At the hybrid DFT (HSE06) level, KLa2NbO6 (C2/m) (+1% biaxial strain in the (001) plane) shows a longest distance from K to its first shell of neighbours of 3.083 Å and a strain normal to the (001) plane of -0.752 %.

At the hybrid DFT (HSE06) level, KLiSnS₂ (C2/m) (pressurized to 4 GPa) shows a longest distance from K to its first shell of neighbours of 3.403 Å and a change in volume of -16.69 %.

At the DFT (r2SCAN) level, K2MgH3F (Immm) shows a longest distance from K to its first shell of neighbours of 2.844 Å.

According to DFT (r2SCAN), K₂PtS₂ (Immm) (ε_biax = +3% in the (010) plane) has a longest distance from K to its first shell of neighbours of 4.097 Å and a strain normal to the (010) plane of -2.026 %.

At the hybrid DFT (HSE06) level, RbKPdBr₄ (Pmmm) shows a longest distance from K to its first shell of neighbours of 3.471 Å.